[DFT-r2SCAN] CsIr₃O₆ (Cmcm, No. 63): volume per atom = 18 A^3/atom
[DFT-r2SCAN] FeCoP (Pnma, No. 62), (210) surface: E_surf = 1.6 J/m^2